Calculated properties

H-terminated Si(111) with 5.2 H per nm² replaced by Cl, one impact of a neutral 50 eV Ar atom, incident at 90° to the surface plane, undeflected path 1.16 Å from Cl and 1.16 Å from Si, respectively 2.0 Å above and 0.1 Å below the highest host atom, depth positive below that atom, target temperature 0 K by r2SCAN molecular dynamics (remark: one trajectory, not a mean) -> slab KE at t = 23.3 fs 10.23 eV, slab KE at t = 28.7 fs 14.24 eV, slab KE at t = 77.5 fs 20.45 eV, slab KE at t = 195.4 fs 12.02 eV, slab KE at t = 332.3 fs 11.50 eV, slab KE at t = 443.6 fs 9.97 eV
bare monoclinic HfO2(-111) slab, one impact of a neutral 50 eV Ar atom, incident at 75° from the normal, on a line that passes 0.52 Å from O at the top and 1.84 Å from Hf 0.9 Å below the top, slab at 0 K, depths below the host's highest atom, negative above it by r2SCAN molecular dynamics (remark: one trajectory, not a mean) -> slab KE at t = 0.8 fs 0.00 eV, slab KE at t = 5 fs 0.00 eV, slab KE at t = 9.2 fs 0.00 eV, slab KE at t = 13.4 fs 0.00 eV, slab KE at t = 17.6 fs 0.00 eV, slab KE at t = 21.7 fs 0.00 eV
β-Si3N4(0001) with 6.0 NH2 and 6.0 NH per nm², after adding 2.7 HCl per nm², one impact of a neutral 50 eV Ar atom, incident along the normal, on a line that passes 1.67 Å from Cl 1.9 Å above the top and 1.51 Å from H 0.5 Å above the top, slab at 0 K, depths below the host's highest atom, negative above it by r2SCAN molecular dynamics (remark: one trajectory, not a mean) -> slab KE at t = 26.7 fs 4.72 eV, slab KE at t = 31.2 fs 5.01 eV, slab KE at t = 42.1 fs 8.78 eV, slab KE at t = 62.7 fs 17.51 eV, slab KE at t = 146.9 fs 11.50 eV, slab KE at t = 268.5 fs 9.87 eV
HCl-dosed α-quartz SiO2(0001) (9.7 geminal silanols nm⁻², 2.8 HCl nm⁻²), one impact of a neutral 50 eV Ar atom, incident along the normal, on a line that passes 1.88 Å from Cl 2.1 Å above the top and 0.48 Å from H 0.6 Å above the top, slab at 0 K, depths below the host's highest atom, negative above it by r2SCAN molecular dynamics (remark: the total energy wasn't well conserved; one trajectory, not a mean) -> slab KE at t = 26.5 fs 4.43 eV, slab KE at t = 29.8 fs 9.48 eV, slab KE at t = 52.6 fs 26.19 eV, slab KE at t = 130.4 fs 17.12 eV, slab KE at t = 243.5 fs 16.03 eV, slab KE at t = 314.6 fs 12.59 eV
pristine amorphous Al2O3 surface, one impact of a neutral 15 eV Ar atom, impinging along the normal, 0.1 Å from the highest Al atom, its line 0.10 Å from an Al 0.5 Å down from the top and 1.69 Å from an O at the top, 0 K slab, depth counted downward from the host's highest atom, negative above it by r2SCAN molecular dynamics (remark: the total energy wasn't well conserved; one trajectory, not a mean; a learned potential made the glass) -> slab KE at t = 69.5 fs 7.24 eV, slab KE at t = 95.3 fs 6.01 eV, slab KE at t = 121.6 fs 6.26 eV, slab KE at t = 162.4 fs 5.22 eV
adsorbate-free W(110), one impact of a neutral 25 eV Xe atom, normal impact on a slab at 0 K, aimed 0.1 Å away from the topmost W, with a top W atom 0.10 Å off the incident axis and another W, 2.1 Å deep, 1.48 Å off it, signed depth from the topmost host atom, negative outward by r2SCAN molecular dynamics (remark: one trajectory, not a mean) -> slab KE at t = 76.6 fs 13.60 eV, slab KE at t = 111.5 fs 9.63 eV, slab KE at t = 147.4 fs 6.85 eV, slab KE at t = 183.4 fs 5.25 eV, slab KE at t = 225.4 fs 8.62 eV, slab KE at t = 393.4 fs 6.51 eV